Computed values

A Ba(Hf)-F(i) pair in monoclinic HfO2 (space group P21/c) (charge state -1, at the O site coordinated by 3 Hf at 2.04–2.14 Å) was studied in r2SCAN, where its net Bader charge of one oxygen atom located 1.6 Å from the centre of the defect equals -0.68 e, its net Bader charge of one hafnium atom located 2.4 Å from the centre of the defect equals 2.63 e, its net Bader charge of one hafnium atom located 2.7 Å from the centre of the defect equals 2.61 e, its q_Bader(O) at 2.8 Å from the defect centre (mean of 2 atoms, lower-valued of 2 distinct sets there) equals -1.31 e, its O QTAIM charge (single atom, 2.8 Å from the defect centre, higher-valued of 2 site types there) equals -0.76 e and its net Bader charge of one oxygen atom located 2.9 Å from the centre of the defect equals -1.32 e.
Within r2SCAN, Hf on Zr's site next to interstitial O in monoclinic ZrO2 (space group P21/c) (charge -2, atom: O with 3 Zr at 2.09 to 2.19 Å and 5 O at 2.36 to 2.62 Å, part of the defect) is found to have an O Bader charge q (ground state) of -1.28 e.
Within r2SCAN, the point defect Cd(Ti) in tetragonal SrTiO3 (space group I4/mcm) (in the q = -2 charge state) is found to have an O Bader charge averaged over 6 atoms located 2.2 Å from the center of the defect of -1.26 e, a Sr Bader charge averaged over 8 atoms located 3.4 Å from the center of the defect of 1.62 e and a Ti Bader charge averaged over 6 atoms located 3.9 Å from the center of the defect of 2.27 e.
A surface O atom (bonded to H and 3 Y; 0.2 Å above the adsorbate-free surface's top heavy atom) beside reacted HBr (split into Br (on Y) and H (on O)) on uncovered (111) face of Y2O3 in its bixbyite form (θ = 0.52 nm⁻²) was studied in r2SCAN on r2SCAN+rVV10 geometries (remark: other products may be lower), where its ground-state QTAIM charge of O equals -1.42 e and its Q_Bader of O (final state, incl. core-hole charge) equals -0.86 e.
A surface O atom (bonded to H and Ta, and to Zr of the adsorbate; donating an H bond to O; 1.2 Å below the adsorbate-free surface's top heavy atom) beside the adsorbed product of the step O-H* + Zr(NEtMe)4 → O-Zr(NEtMe)3* + HNEtMe on non-crystalline Ta2O5 carrying 4.7 OH per nm² of surface (θ = 0.79 nm⁻²) was studied in r2SCAN on r2SCAN+rVV10 geometries (remark: one small patch, and a learned potential made the glass; the surface is metastable, as it has a lower form; the product may have lower forms), where its ground-state QTAIM charge of O equals -1.33 e and its Q_Bader of O (final state, incl. core-hole charge) equals -1.01 e.
An Y(Al)-V(O) pair in corundum (Al2O3) (in the q = +2 charge state) was studied in r2SCAN, where its net Bader charge of one oxygen atom located 1.6 Å from the centre of the defect equals -1.61 e, its net Bader charge of one aluminum atom located 2.0 Å from the centre of the defect equals 2.49 e, its net Bader charge of one oxygen atom located 2.0 Å from the centre of the defect equals -1.68 e, its net Bader charge of one oxygen atom located 2.2 Å from the centre of the defect equals -1.64 e, its net Bader charge of one oxygen atom located 2.5 Å from the centre of the defect equals -1.62 e and its net Bader charge of one oxygen atom located 2.6 Å from the centre of the defect equals -1.64 e.
Within r2SCAN on r2SCAN+rVV10 geometries, an O atom (in C4H10AlO; bonded to C and Al, and to Ga of the surface) of reacted AlMe2(OiPr) (split into C4H10AlO (on Ga and N) and CH3 (on Ga)) on bare (10-10) face of GaN (θ = 1.01 nm⁻²) (remark: other products may be lower) is found to have a ground-state QTAIM charge of O of -1.34 e, a Q_Bader of O (final state, incl. core-hole charge) of -0.80 e and an increase in the adsorbate's Bader electron population with the core hole (an overestimate of the charge transfer) of 0.21.
Within r2SCAN on r2SCAN+rVV10 geometries, a surface O atom (bonded to 2 Ga, and to Si of the adsorbate; 0.2 Å below the adsorbate-free surface's top heavy atom; one of 2 alike) beside reacted SiH3(NiPr2) (split into C6H16NSi (on Ga and O) and H (on Ga)) on bare (010) face of beta-Ga2O3 (θ = 0.73 nm⁻²) (remark: the surface is metastable, as it has a lower form; other products may be lower) is found to have a ground-state QTAIM charge of O of -1.45 e, a Q_Bader of O (final state, incl. core-hole charge) of -0.87 e and a range of initial-state O 1s core-level shifts among like atoms (max − min) of 0.07 eV.
Within r2SCAN on r2SCAN+rVV10 geometries, a surface O atom (bonded to 2 Zn, and to Si of the adsorbate; 0.1 Å below the adsorbate-free surface's top heavy atom) beside the adsorbed product of the step SiCl3* → SiCl2* + Cl* (earlier: Si2Cl6 dissociates at its bond to SiCl3; SiCl3 = trichlorosilyl) on adsorbate-free wurtzite-type ZnO(10-10) (θ = 0.75 nm⁻²) (remark: the product may have lower forms) is found to have a ground-state QTAIM charge of O of -1.49 e and a Q_Bader of O (final state, incl. core-hole charge) of -0.90 e.
An O atom (bonded to H and C, and to La of the surface; donating an H bond to O) of intact adsorbed acetylacetone (enol) on hydroxylated hexagonal La2O3(0001) surface at a coverage of 10.0 OH nm⁻² (θ = 0.83 nm⁻²) was studied in r2SCAN on r2SCAN+rVV10 geometries (remark: one of several forms of this termination; the surface is metastable, as it has a lower form; at best metastable, as a reacted form is lower; a bond of the surface opens), where its ground-state QTAIM charge of O equals -1.25 e.
An O atom (in C5H7O2, which has no bond to the surface; bonded to C; accepting 2 H bonds from O; one of 2 alike) of reacted acetylacetone (enol) (split into C5H7O2 (with no bond to the surface) and H (on O)) on MgO(111) (hydroxylated, bridging OH: 13.1 nm⁻²) (θ = 1.09 nm⁻²) was studied in r2SCAN on r2SCAN+rVV10 geometries (remark: other products may be lower), where its ground-state QTAIM charge of O equals -1.24 e, its Q_Bader of O (final state, incl. core-hole charge) equals -0.74 e, its increase in the adsorbate's Bader electron population with the core hole (an overestimate of the charge transfer) equals 0.11 and its range of initial-state O 1s core-level shifts among like atoms (max − min) equals 0.07 eV.
Within r2SCAN, N on O's site next to a vacancy of O in rhombohedral LaAlO3 (space group R-3c) (charge +3, atom: O with 1 N at 1.64 Å, 1 Al at 1.84 Å and 3 La at 2.43 to 3.23 Å, 1.6 Å from the defect) is found to have an O Bader charge q (ground state) of -1.08 e and a defect-induced change in the Bader charge on oxygen of 0.47 e.